First-principles data

formula; space group; case; method; density of electronic states g(E) within roughly 0.2 eV on either side of the Fermi level [states/eV per atom]; mean Fermi speed [10⁵ m/s]; E_strain [meV atom⁻¹]; uniaxial stress σ (positive in tension) [GPa]
ZrAl2; P6/mmm; -4.5% uniaxial strain along [1-100], other dimensions held; SCAN; 0.341; 6.952; 28.98; -12.06